CeThO4 (space group No. 123), (101)-oriented surface
functional: r2SCAN+rVV10
ionization energy: 6.27 eV

Ba3BiBO3 (space group No. 194), (11-28)-oriented surface
functional: r2SCAN+rVV10
ionization energy: 2.84 eV

CoRhO2(OH)2 (space group No. 12), (100)-oriented surface, no spin
functional: r2SCAN+rVV10
ionization energy: 4.08 eV

YBiO3 (space group No. 148), (0001)-oriented surface
functional: r2SCAN+D4
ionization energy: 4.71 eV

BaSm2PdO5 (space group No. 127), (101)-oriented surface
functional: r²SCAN
remark: 4f levels left out
ionization energy: 4.14 eV

NiS2 (space group No. 58), (101)-oriented surface
functional: r²SCAN
ionization energy: 5.14 eV

β-GaS (space group P63/mmc), (0001) surface
functional: r2SCAN+rVV10
ionization energy: 6.18 eV
expt.: GaS (P63/mmc): ionisation energy = 6.5 eV

CaZrO3 (space group R-3), (0001) surface
functional: r2SCAN+rVV10
ionization energy: 4.41 eV

SmSI (space group No. 166), (0001)-oriented surface
functional: rev-vdW-DF2
remark: 4f levels left out
ionization energy: 6.47 eV

W2MoSe6 (space group No. 63), (001)-oriented surface
functional: r2SCAN+rVV10
ionization energy: 5.29 eV

Li2BaI4 (space group Pnma), (001) surface
functional: r2SCAN+rVV10
ionization energy: 6.51 eV

CoRhO3 (space group No. 148), (01-12)-oriented surface, no spin
functional: r²SCAN
ionization energy: 5.30 eV